DFT results

With PET-OMAD-S+D3(BJ) (machine-learned potential), we obtain for 2H-WS2 (space group P63/mmc) (-3% uniaxial strain along [1-100]) an energy difference ΔE with respect to the unstrained lattice of 12.06 meV atom⁻¹ and an applied uniaxial stress (σ > 0 for tension) of -7.917 GPa.
With HSE06, we obtain for rhombohedral KNbO$_{3}$ (space group R3m) (+4.5% strain applied along the [11-20] axis) a theoretical electronic band gap of 3.72 eV.
With PBEsol, we obtain for ordered Mg$_{0.75}$Zn$_{0.25}$O (space group P-43m) (P = 8 GPa) a wavenumber of the lowest-lying optical phonon at the Brillouin zone centre (negative if imaginary) of 172.5 cm⁻¹, a direction-averaged lattice contribution to the thermal conductivity at 300 K of 38.60 W/mK and a mean κ$_{lat}$ of the monoisotopic crystal at T = 300 K of 41.77 W/mK.
With r2SCAN, we obtain for ordered InP$_{0.25}$As$_{0.75}$ (space group P3m1) a heat of formation of -0.38 eV/atom.
Calculations on Ru$_{2}$Pd$_{4}$NiPtGe$_{4}$ (space group I-42m) with PBEsol yield a theoretical electronic band gap of 0.00 eV.
Calculations on Ti$_{3}$NbGa$_{2}$N$_{2}$ (space group P3m1) with MACE-MPA-0 (machine-learned potential) yield a wavenumber of the lowest-lying optical phonon at the Brillouin zone centre (negative if imaginary) of 85.31 cm⁻¹.
Calculations on wurtzite Si$_{0.5}$Ge$_{0.5}$ (sheared by +2.4% between the [11-20] and [0001] axes) with PET-OMat-S (machine-learned potential) yield an energy difference ΔE with respect to the unstrained lattice of 1.748 meV atom⁻¹ and a shear stress of 1.068 GPa.
Calculations on rutile GeO2 (space group P42/mnm) (-0.8% uniaxial strain along [001]) with LDA yield an energy difference ΔE with respect to the unstrained lattice of 0.770 meV atom⁻¹ and an applied uniaxial stress (σ > 0 for tension) of -3.287 GPa.
Calculations on InAlAsSb (space group P222$_{1}$) with PBEsol yield a heat of formation of -0.17 eV/atom.
Calculations on Zr$_{3}$NiO (space group Cmcm) (ε$_{biax}$ = -0.75% in the (010) plane) with PET-OMAD-S (machine-learned potential) yield a volume of 15.5 Å^3/atom.
With AM05, we obtain for InLaCuGa$_{2}$ (space group I-4m2) a heat of formation of -0.47 eV/atom.
With r2SCAN, we obtain for LaSc$_{2}$Cu (space group P4mm) (lattice parameters set to LaY$_{2}$Cu values) (remark: without LO-TO splitting) a highest optical phonon frequency at Γ of 161 cm⁻¹.